Computed values

- the reaction CH3OH* → CH2OH* + H* on N/Ti-terminated TiN(100): harmonic transition-state theory on rev-vdW-DF2 (remark: this method missed its lab check on barriers) lg(k_fwd/s⁻¹) at 200 °C -3.0, lg(k_fwd/s⁻¹) at 300 °C -0.4, lg(k_fwd/s⁻¹) at 400 °C 1.4, common logarithm of the rate constant of the back reaction in s⁻¹ per site, at 300 °C and unit coverages 7.7, log10 of the reaction probability per incident gas molecule at 300 °C -10.8